Simulation summary

At the PET-OMat-S (machine-learned potential) level, BaCu$_2$BiSb [Pmmn] shows a lowest optical phonon at the zone centre (negative if imaginary) of 19.40 cm⁻¹.

At the r²SCAN level, Ge$_3$Si$_3$C$_2$ [Pmm2] (uniaxial ε_[001] = -3.6%, ε$_⊥$ = 0) shows a mean distance to the nearest neighbour of 2.111 Å, a shortest distance from Si to its first shell of neighbours of 2.000 Å and a longest distance from Si to its first shell of neighbours of 2.289 Å.

According to rev-vdW-DF2, Sn4Se3SC4N4F4 [Pm] (+0.75% biaxial strain in the (001) plane) has a volume of 21 Å³ per atom.

At the PBEsol+D3(BJ) level, ZnB2O4 [I4/m] shows a hole mass (harmonic mean over directions) of 2.646 m_e.

According to HSE06, rutile VO2 [P42/mnm] (-2.25% uniaxial strain along [110]) has a largest spin moment on one atom of 0.895 μB.

According to rVV10, carbon dioxide [P4$_2$/mnm] (1 GPa) has a lowest optical phonon at the zone centre (negative if imaginary) of 116.4 cm⁻¹.

According to LDA, KHfS$_2$ [R-3m] has a theoretical band gap of 0.0 eV.

At the PBEsol level, Y$_2$GeC [P6$_3$/mmc] (remark: without LO-TO splitting) shows a highest zone-center phonon of 502 cm⁻¹.

At the r²SCAN level, In$_2$AlAs$_2$Sb [P-3m1] shows a density of 6.350 g/cm³, a mean distance to the nearest neighbour of 2.791 Å, a lattice constant a of 3.944 Å, a lattice constant c of 10.25 Å and a mean distance from the As site to its 6 nearest neighbours of 2.750 Å.

At the r²SCAN level, BaAg2Pd [Cmcm] (+0.8% biaxial strain in the (100) plane) shows a density of states within about 0.2 eV of the Fermi level of 0.351 states/eV per atom, an energy relative to the unstrained cell of 0.383 meV/atom and a mean in-plane stress, positive in tension of 0.449 GPa.

According to HSE03, HfScIr$_2$ [Fm-3m] has a density of states within about 0.2 eV of the Fermi level of 0.695 states/eV per atom and a mean Fermi velocity of 5.232 10⁵ m/s.

At the TPSS level, Pd$_4$AgAuSn$_2$ [P4/nmm] shows a density of states within about 0.4 eV of the Fermi level of 0.406 states/eV per atom.

At the r2SCAN+rVV10 level, antimonyl bromide [P4/nmm] (+4.5% (001) biaxial strain) shows an electron effective mass of 0.34 electron masses.

According to v2-sregTM, Ge2NbV [P-6m2] (at 5 gigapascals) has a density of states within about 0.2 eV of the Fermi level of 0.607 states/eV per atom, a mean Fermi velocity of 2.618 10⁵ m/s, a spin polarisation near the Fermi level of 37.03 % and a largest spin moment on one atom of 1.654 μB.

According to BEEF-vdW, Pt2PdNi4 [R3m] (spins ferromagnetic) has a magnetic moment of 0.5 μB per atom.

At the r2SCAN+rVV10 level, C$_2$H$_8$ZnN$_2$O$_4$Te$_2$ [P2$_1$/c] (8 GPa) shows a volume of 10 Å³ per atom.